With GW (G0W0@PBE), we obtain for wurtzite magnesium telluride a theoretical direct gap E_g,dir of 3.721 eV. Experimentally, it has a band gap of 3.49 eV (β, wurtzite, direct).

Calculations on a 2D sheet of moly disulfide (MoS2) (+2% in-plane biaxial strain) with DFT (PBE) yield a valence band maximum below the vacuum level of 5.79 eV.

With DFT-LDA, we obtain for Hf2SeSCl4 [P4/mmm] (remark: doubtful: it includes the strain energy of another functional's geometry) a ΔH_f of -1.51 eV per atom.

With MS2, we obtain for MoHfCN [I-4m2] a D(E) averaged from about 0.2 eV below to about 0.2 eV above E_F of 0.463 states/eV per atom.

With DFT (PBEsol), we obtain for Sn2BiTaO6 [Fm-3m] a calculated density of 7.879 g cm⁻³, an average nearest-neighbor distance of 2.207 Å, a lattice parameter along the a axis of 8.480 Å and an average of the 6 shortest interatomic distances from the Bi site of 2.270 Å.

With LAK, we obtain for TiFeO3 [R3c] (remark: doubtful: it includes the strain energy of another functional's geometry) a ΔH_f of -2.62 eV per atom. Experiment gives TiFeO3 (ilmenite, R-3) a formation enthalpy of -1232 kJ/mol (298 K).

Calculations on CsAuC2N2 [R-3] with DFT-LDA (remark: doubtful: it includes the strain energy of another functional's geometry) yield a ΔH_f of 0.01 eV per atom.

Calculations on Sr2MnFeO6 [P4/mmm] (+1.6% biaxial strain in the (100) plane) with r2SCAN meta-GGA yield a D(E) averaged from about 0.2 eV below to about 0.2 eV above E_F of 0.117 states/eV per atom, a spin polarisation near the Fermi level of 43.78 % and a maximum site-projected spin moment of 3.307 μB.

Calculations on CuMgHBr2 [P2/m] with DFT (PBEsol) yield a theoretical direct gap E_g,dir of 1.579 eV.

Calculations on ScInAlN3 [P3m1] (same cell size and shape as ScInGaN3) with DFT (PBEsol) yield a static relative permittivity of 40.1.

With r2SCAN meta-GGA, we obtain for Sr3TiMoO7 [I4mm] (remark: doubtful: it includes the strain energy of another functional's geometry) a ΔH_f of -3.08 eV per atom.

Calculations on TaNbCN [P3m1] ((10-10) in-plane biaxial strain of -1.2%) with PET-MAD-S 1.6 (machine-learned potential) yield a lowest q = 0 optical phonon frequency ν_opt (minus sign if imaginary) of 115.4 1/cm.